Q: What does r²SCAN+rVV10 give for monoclinic I4 In1 K1 Mg1 (P2_1/m, #11)?
A: The per-atom electron population of the occupied K(3p) states is 6.0, the VBM-referenced center of mass of the occupied K 3p partial DOS is -13.50 eV, the per-atom electron population of the occupied In(5s) states is 2.0, the VBM-referenced center of mass of the occupied In 5s partial DOS is -2.59 eV, the per-atom electron population of the occupied In(5p) states is 1.0 and the per-atom electron population of the occupied I(5p) states is 5.6.

Q: What does r²SCAN+U+rVV10 give for Rb2MnI4 (P21/m)?
A: The per-atom electron population of the occupied Rb(4p) states is 6.0, the VBM-referenced center of mass of the occupied Rb 4p partial DOS is -10.07 eV, the per-atom electron population of the occupied Mn(3d) states is 5.3, the VBM-referenced center of mass of the occupied Mn 3d partial DOS is -3.47 eV, the per-atom electron population of the occupied I(5p) states is 5.6 and the VBM-referenced center of mass of the occupied I 5p partial DOS is -1.27 eV.

Task: estimate the r2SCAN result for trigonal H6 Ir1 Mg1 Tl1 (P312, #149).
Answer: per-atom electron population of the occupied H(1s) states 1.3 and VBM-referenced center of mass of the occupied H 1s partial DOS -3.18 eV

Task: estimate the r2SCAN result for MgIn5Sn2 (Pbam).
Answer: per-atom electron population of the occupied Sn(5p) states 2.5 and Sn 5p-band center vs. EF (occupied states) -3.00 eV

Task: estimate the r²SCAN+rVV10 result for monoclinic C10H8I4N2Pd (P2_1/c, #14).
Answer: per-atom electron population of the occupied C(2p) states 2.8, VBM-referenced center of mass of the occupied C 2p partial DOS -5.57 eV, per-atom electron population of the occupied I(5p) states 5.1 and VBM-referenced center of mass of the occupied I 5p partial DOS -1.51 eV

Task: estimate the r2SCAN result for LaBiGeO5 (Pbca).
Answer: per-atom electron population of the occupied La(5d) states 1.1, VBM-referenced center of mass of the occupied La 5d partial DOS -2.31 eV, per-atom electron population of the occupied La(4f) states 0.2, VBM-referenced center of mass of the occupied La 4f partial DOS -1.39 eV, per-atom electron population of the occupied Bi(6s) states 1.7 and VBM-referenced center of mass of the occupied Bi 6s partial DOS -7.70 eV

Task: estimate the r2SCAN result for tetragonal Ga3 Ni12 Ti1 (P4/mmm, #123).
Answer: per-atom electron population of the occupied Ti(3d) states 3.0, Ti 3d-band center vs. EF (occupied states) -2.75 eV, per-atom electron population of the occupied Ni(3d) states 8.8, Ni 3d-band center vs. EF (occupied states) -2.03 eV, per-atom electron population of the occupied Ga(4s) states 1.3 and Ga 4s-band center vs. EF (occupied states) -7.43 eV

Task: estimate the r2SCAN result for tetragonal Ac2 Al4 Au3 Ge1 (P-4m2, #115).
Answer: per-atom electron population of the occupied Al(3p) states 2.2, Al 3p-band center vs. EF (occupied states) -3.32 eV, per-atom electron population of the occupied Ge(4s) states 1.3, Ge 4s-band center vs. EF (occupied states) -8.62 eV, per-atom electron population of the occupied Ge(4p) states 2.8 and Ge 4p-band center vs. EF (occupied states) -3.51 eV

Task: estimate the r2SCAN result for orthorhombic Cu1 Ge2 Sr1 (Cmcm, #63).
Answer: per-atom electron population of the occupied Cu(3d) states 9.7, Cu 3d-band center vs. EF (occupied states) -3.41 eV, per-atom electron population of the occupied Ge(4s) states 1.6, Ge 4s-band center vs. EF (occupied states) -8.47 eV, per-atom electron population of the occupied Ge(4p) states 3.2 and Ge 4p-band center vs. EF (occupied states) -2.76 eV

Q: What does r²SCAN+U give for BaGd2NiO5 (Immm)?
A: The per-atom electron population of the occupied Ba(5p) states is 5.9, the VBM-referenced center of mass of the occupied Ba 5p partial DOS is -11.86 eV, the per-atom electron population of the occupied Gd(5d) states is 1.3, the VBM-referenced center of mass of the occupied Gd 5d partial DOS is -2.97 eV, the per-atom electron population of the occupied Gd(4f) states is 7.1 and the VBM-referenced center of mass of the occupied Gd 4f partial DOS is -2.85 eV.

Q: What does r2SCAN give for Y2Au6In (P-3m1)?
A: The per-atom electron population of the occupied In(5p) states is 2.6 and the In 5p-band center vs. EF (occupied states) is -3.33 eV.

Q: What does r2SCAN give for Au5In2Sb2 (P-1)?
A: The per-atom electron population of the occupied Au(5d) states is 9.6, the Au 5d-band center vs. EF (occupied states) is -4.62 eV, the per-atom electron population of the occupied In(5s) states is 1.5, the In 5s-band center vs. EF (occupied states) is -5.03 eV, the per-atom electron population of the occupied In(5p) states is 1.8 and the In 5p-band center vs. EF (occupied states) is -3.77 eV.

Q: What does r2SCAN give for cubic Ca1 Hf1 K1 O6 Sb1 (F-43m, #216)?
A: The per-atom electron population of the occupied K(3p) states is 6.0, the VBM-referenced center of mass of the occupied K 3p partial DOS is -11.06 eV, the per-atom electron population of the occupied Hf(5d) states is 1.8, the VBM-referenced center of mass of the occupied Hf 5d partial DOS is -3.26 eV, the per-atom electron population of the occupied Sb(5s) states is 0.6 and the VBM-referenced center of mass of the occupied Sb 5s partial DOS is -7.89 eV.

Task: estimate the r2SCAN result for ScAuIn2 (I4/mmm).
Answer: per-atom electron population of the occupied In(5p) states 2.2 and In 5p-band center vs. EF (occupied states) -3.43 eV

Task: estimate the r2SCAN result for tetragonal Ba1 Ca1 La2 Ru1 (P4/mmm, #123).
Answer: per-atom electron population of the occupied Ru(4d) states 7.6 and Ru 4d-band center vs. EF (occupied states) -2.06 eV

Q: What does r²SCAN+rVV10 give for trigonal As1 Cl6 Hg1 Rb1 (P312, #149)?
A: The per-atom electron population of the occupied Rb(4p) states is 6.0, the VBM-referenced center of mass of the occupied Rb 4p partial DOS is -8.98 eV, the per-atom electron population of the occupied Hg(5d) states is 10, the VBM-referenced center of mass of the occupied Hg 5d partial DOS is -5.34 eV, the per-atom electron population of the occupied As(4s) states is 2.0 and the VBM-referenced center of mass of the occupied As 4s partial DOS is -8.87 eV.

Task: estimate the r2SCAN result for SrCu2Ag (R3m).
Answer: per-atom electron population of the occupied Cu(3d) states 9.8, Cu 3d-band center vs. EF (occupied states) -2.73 eV, per-atom electron population of the occupied Ag(4d) states 9.9 and Ag 4d-band center vs. EF (occupied states) -5.30 eV

Q: What does r²SCAN+U give for triclinic Mn1 O24 P6 Ta3 (P1, #1)?
A: The per-atom electron population of the occupied Mn(3d) states is 4.8, the VBM-referenced center of mass of the occupied Mn 3d partial DOS is -3.70 eV, the per-atom electron population of the occupied Ta(5d) states is 2.3, the VBM-referenced center of mass of the occupied Ta 5d partial DOS is -5.85 eV, the per-atom electron population of the occupied P(3p) states is 1.0 and the VBM-referenced center of mass of the occupied P 3p partial DOS is -6.32 eV.

Task: estimate the r2SCAN result for monoclinic Al2 Ge4 Sr3 (C2/m, #12).
Answer: per-atom electron population of the occupied Al(3p) states 2.1, Al 3p-band center vs. EF (occupied states) -4.42 eV, per-atom electron population of the occupied Ge(4s) states 1.5, Ge 4s-band center vs. EF (occupied states) -8.63 eV, per-atom electron population of the occupied Ge(4p) states 3.5 and Ge 4p-band center vs. EF (occupied states) -2.63 eV

Task: estimate the r2SCAN result for trigonal Au2 Ba1 La1 Sn2 (P-3m1, #164).
Answer: per-atom electron population of the occupied Au(5d) states 9.6, Au 5d-band center vs. EF (occupied states) -4.52 eV, per-atom electron population of the occupied Sn(5s) states 1.5, Sn 5s-band center vs. EF (occupied states) -7.18 eV, per-atom electron population of the occupied Sn(5p) states 3.3 and Sn 5p-band center vs. EF (occupied states) -1.90 eV

Task: estimate the r²SCAN+rVV10 result for orthorhombic Gd1 Rb1 Se3 Zn1 (Cmcm, #63).
Answer: per-atom electron population of the occupied Rb(4p) states 6.0, VBM-referenced center of mass of the occupied Rb 4p partial DOS -10.36 eV, per-atom electron population of the occupied Gd(5d) states 1.9, per-atom electron population of the occupied Gd(4f) states 7.1, VBM-referenced center of mass of the occupied Gd 4f partial DOS -4.34 eV and per-atom electron population of the occupied Zn(3d) states 10

Task: estimate the r²SCAN+rVV10 result for monoclinic C3H3F3N4 (P2_1/c, #14).
Answer: per-atom electron population of the occupied C(2p) states 1.8, VBM-referenced center of mass of the occupied C 2p partial DOS -6.78 eV, per-atom electron population of the occupied H(1s) states 0.5, VBM-referenced center of mass of the occupied H 1s partial DOS -7.95 eV, per-atom electron population of the occupied N(2p) states 3.7 and VBM-referenced center of mass of the occupied N 2p partial DOS -4.88 eV

Task: estimate the r2SCAN result for tetragonal Bi1 Pt4 Sb3 Sr2 (P-4m2, #115).
Answer: per-atom electron population of the occupied Pt(5d) states 9.2, Pt 5d-band center vs. EF (occupied states) -3.41 eV, per-atom electron population of the occupied Bi(6s) states 1.8, Bi 6s-band center vs. EF (occupied states) -11.27 eV, per-atom electron population of the occupied Bi(6p) states 3.3 and Bi 6p-band center vs. EF (occupied states) -3.80 eV

Q: What does r2SCAN give for orthorhombic Al5 Mn1 Ni6 (Cmmm, #65)?
A: The per-atom electron population of the occupied Mn(3d) states is 5.6, the Mn 3d-band center vs. EF (occupied states) is -3.09 eV, the per-atom electron population of the occupied Ni(3d) states is 8.9, the Ni 3d-band center vs. EF (occupied states) is -2.40 eV, the per-atom electron population of the occupied Al(3p) states is 2.5 and the Al 3p-band center vs. EF (occupied states) is -4.44 eV.

Task: estimate the r2SCAN result for trigonal O8 P2 Sn1 Tl2 (P-3, #147).
Answer: per-atom electron population of the occupied Sn(5p) states 0.9, VBM-referenced center of mass of the occupied Sn 5p partial DOS -5.87 eV, per-atom electron population of the occupied P(3p) states 1.1, VBM-referenced center of mass of the occupied P 3p partial DOS -5.17 eV, per-atom electron population of the occupied O(2p) states 5.0 and VBM-referenced center of mass of the occupied O 2p partial DOS -2.83 eV

Task: estimate the r2SCAN result for orthorhombic Ru1 Ti1 Zr1 (Cmcm, #63).
Answer: per-atom electron population of the occupied Zr(4d) states 3.0, Zr 4d-band center vs. EF (occupied states) -2.42 eV, per-atom electron population of the occupied Ti(3d) states 2.9, Ti 3d-band center vs. EF (occupied states) -1.49 eV, per-atom electron population of the occupied Ru(4d) states 7.4 and Ru 4d-band center vs. EF (occupied states) -2.73 eV

Q: What does r2SCAN give for Ca2PtAu (P21/m)?
A: The per-atom electron population of the occupied Pt(5d) states is 9.5, the Pt 5d-band center vs. EF (occupied states) is -2.69 eV, the per-atom electron population of the occupied Au(5d) states is 9.8 and the Au 5d-band center vs. EF (occupied states) is -4.92 eV.

Q: What does r2SCAN give for orthorhombic Co1 La1 Si3 (Cmmm, #65)?
A: The per-atom electron population of the occupied Si(3p) states is 2.8 and the Si 3p-band center vs. EF (occupied states) is -3.24 eV.

Q: What does r²SCAN+rVV10 give for triclinic C18H10F12I2N2 (P-1, #2)?
A: The per-atom electron population of the occupied C(2p) states is 2.4, the VBM-referenced center of mass of the occupied C 2p partial DOS is -5.38 eV, the per-atom electron population of the occupied H(1s) states is 0.7, the VBM-referenced center of mass of the occupied H 1s partial DOS is -5.65 eV, the per-atom electron population of the occupied N(2p) states is 3.6 and the VBM-referenced center of mass of the occupied N 2p partial DOS is -3.62 eV.

Q: What does r2SCAN give for hexagonal Ho1 K3 O7 Si2 (P6_3/mcm, #193)?
A: The per-atom electron population of the occupied K(3p) states is 6.0, the VBM-referenced center of mass of the occupied K 3p partial DOS is -12.00 eV, the per-atom electron population of the occupied Ho(5d) states is 1.3, the VBM-referenced center of mass of the occupied Ho 5d partial DOS is -2.74 eV, the per-atom electron population of the occupied Si(3p) states is 0.9 and the VBM-referenced center of mass of the occupied Si 3p partial DOS is -3.70 eV.

Task: estimate the r²SCAN+rVV10 result for triclinic C18H36F6N4NiO6S4 (P-1, #2).
Answer: per-atom electron population of the occupied N(2p) states 3.4, VBM-referenced center of mass of the occupied N 2p partial DOS -5.96 eV, per-atom electron population of the occupied H(1s) states 0.6, VBM-referenced center of mass of the occupied H 1s partial DOS -5.77 eV, per-atom electron population of the occupied Ni(3d) states 8.6 and VBM-referenced center of mass of the occupied Ni 3d partial DOS -0.83 eV

Q: What does r²SCAN+rVV10 give for tetragonal Au2 Se1 (P4/nmm, #129)?
A: The per-atom electron population of the occupied Au(5d) states is 9.7, the Au 5d-band center vs. EF (occupied states) is -4.16 eV, the per-atom electron population of the occupied Se(4p) states is 4.5 and the Se 4p-band center vs. EF (occupied states) is -4.30 eV.